Simulation summary

DFT-HSE06 run on ScAg3Zn2 intermetallic [P6_3/mmc, No. 194], scandium-site tungsten (WSc), site fraction 1/6 finished: substitution energy = 3.93 eV
DFT-r2SCAN run on Heusler TiCo2Al [Fm-3m], In substituting for Al, 1 in 8 finished: substitution energy = 1.60 eV
DFT-HSE06 run on indium gallium aluminum arsenide InGa4Al3As8 [Pm, No. 6], aluminum-site beryllium (BeAl) (site 1 of 3), site fraction 1/6 finished: substitution energy = 1.41 eV
DFT-r2SCAN run on NbO-type tungsten mononitride, nitrogen-site carbon (CN), site fraction 1/12 finished: substitution energy = 2.21 eV
PET-OMat-S (machine-learned potential) run on Ca2MgAsSb [Cmc2_1, No. 36], calcium-site sodium (NaCa) (9-fold site), site fraction 1/12 finished: substitution energy = 1.51 eV
optPBE-vdW run on YSc3Cu4 intermetallic [P4/mmm, No. 123], scandium-site niobium (NbSc) (site 3 of 3), site fraction 1/12 (remark: doubtful: it includes the strain energy of another functional's geometry) finished: substitution energy = 1.33 eV
r2SCAN+SOC run on CeCoGe3 [I4mm], Zr substituting for Ce, 1 in 5 finished: substitution energy = 1.76 eV
DFT-r2SCAN run on titanium selenide Ti5Se4 [I4/m, No. 87], titanium-site lithium (LiTi) (12-fold site), site fraction 1/15 finished: substitution energy = 0.49 eV
DFT-PBEsol run on hafnium palladium silicide Hf2PdSi2 [P4/mbm, No. 127], hafnium-site zirconium (ZrHf), site fraction 1/12 finished: substitution energy = -0.19 eV
TM run on Cu2Sb-type manganese aluminum germanide [P4/nmm, No. 129], manganese-site copper (CuMn), site fraction 1/8 (remark: doubtful: it includes the strain energy of another functional's geometry) finished: substitution energy = 1.06 eV
PET-OMat-S (machine-learned potential) run on cubic tantalum carbide, tantalum-site sodium (NaTa), site fraction 1/27 finished: substitution energy = 3.05 eV
rev-vdW-DF2 run on fluorite-type PtSn2, platinum-site lutetium (LuPt), site fraction 1/8 (remark: doubtful: it includes the strain energy of another functional's geometry) finished: substitution energy = 1.69 eV
rMS-RPBEl run on ZrNbV4 intermetallic [F-43m, No. 216], vanadium-site tantalum (Ta_V), site fraction 1/16 (remark: doubtful: it includes the strain energy of another functional's geometry) finished: substitution energy = 0.13 eV
r2SCAN+SOC run on MnP-type tungsten phosphide [Pnma, No. 62], tungsten-site silver (AgW), site fraction 1/16 finished: substitution energy = 2.12 eV
DFT-r2SCAN run on Hf5In intermetallic [P-62m, No. 189], hafnium-site titanium (TiHf) (next to 10 Hf and 2 In), site fraction 1/30 finished: substitution energy = 0.10 eV
rev-vdW-DF2 run on ScIr2Ga4 intermetallic [R-3m, No. 166], gallium-site tin (SnGa) (10-fold site), site fraction 1/16 (remark: doubtful: it includes the strain energy of another functional's geometry) finished: substitution energy = 0.96 eV
DFT-r2SCAN run on MgPd4In3 [I4/mmm], Zn substituting for Mg, 1 in 4 finished: substitution energy = 0.66 eV
vdW-DF-cx run on magnesium niobium oxide Mg3Nb2O8 [C2/m, No. 12], oxygen-site chlorine (ClO) (next to 1 Nb), site fraction 1/16 (remark: doubtful: it includes the strain energy of another functional's geometry) finished: substitution energy = 3.16 eV
DFT-HSE06 run on ordered Mg3Ga0.5Al0.5 [P4/mmm, No. 123], aluminum-site germanium (GeAl), site fraction 1/4 finished: substitution energy = -0.37 eV
DFT-PBEsol run on A15 Nb3In, niobium-site tantalum (TaNb), site fraction 1/24 finished: substitution energy = 0.14 eV
DFT-HSE06 run on lanthanum gold sulfide LaAuS2 [Pnnm, No. 58], sulfur-site nitrogen (NS), site fraction 1/16 (remark: doubtful: it includes the strain energy of another functional's geometry) finished: substitution energy = 3.88 eV
DFT-r2SCAN run on ordered Sn0.0625Si0.4375Ge0.5 [P-4m2, No. 115], silicon-site boron (BSi) (site 3 of 4), site fraction 1/14 finished: substitution energy = 0.92 eV
DFT-HSE06 run on C11b Cr2Al [I4/mmm], Ni substituting for Cr, 1 in 18 finished: substitution energy = -1.30 eV
PET-OMAD-S (machine-learned potential) run on CaPtZnAl2 intermetallic [I4mm, No. 107], zinc-site gold (AuZn), site fraction 1/9 finished: substitution energy = -0.82 eV
DFT-PBEsol run on barium stannate (BaSnO3) [Imma, No. 74], tin-site indium (InSn), site fraction 1/6 finished: substitution energy = 2.21 eV
DFT-PBEsol run on wurtzite cadmium telluride, tellurium-site tin (SnTe), site fraction 1/18 (remark: doubtful) finished: substitution energy = 2.53 eV
DFT-r2SCAN run on MnFeNi6 intermetallic [P4/mmm, No. 123], nickel-site palladium (PdNi) (next to 2 Fe, 2 Mn and 8 Ni), site fraction 1/24 finished: substitution energy = 0.16 eV
rev-vdW-DF2 run on Te4O9 [R-3, No. 148], tellurium-site aluminum (AlTe) (6-fold site), site fraction 1/8 finished: substitution energy = -1.55 eV
DFT-HSE06 run on barium gallium germanide Ba3Ga2Ge2 [Immm, No. 71], gallium-site zinc (ZnGa), site fraction 1/10 (remark: doubtful: it includes the strain energy of another functional's geometry) finished: substitution energy = 0.43 eV
DFT (LDA) run on MgIn9Ga2 intermetallic [P4/mmm, No. 123], gallium-site thallium (TlGa), site fraction 1/4 (remark: doubtful: it includes the strain energy of another functional's geometry) finished: substitution energy = -0.03 eV
SevenNet-0 (machine-learned potential) run on cubic zirconium trialuminide, zirconium-site niobium (NbZr), site fraction 1/8 finished: substitution energy = 0.35 eV
SCAN run on niobium aluminum carbide Nb3Al2C [P4_132, No. 213], aluminum-site thallium (TlAl), site fraction 1/8 (remark: doubtful: it includes the strain energy of another functional's geometry) finished: substitution energy = 1.27 eV